Computed values

gas-phase dissociation CoCp(CO)(NMe3) → Co(CO)(NMe3) + Cp by B2GP-PLYP-D3(BJ)//ωB97X-D3(BJ) (remark: not checked against measurements; a ground state's spin is unsure; spin-contaminated; an electronic state is unsure) => bond cleavage energy at 0 K 2.84 eV
ReI₅ → ReI₄ + I (gas phase) by CCSD(T)//ωB97X-D3(BJ) (remark: not checked against measurements) => bond cleavage energy at 0 K 1.34 eV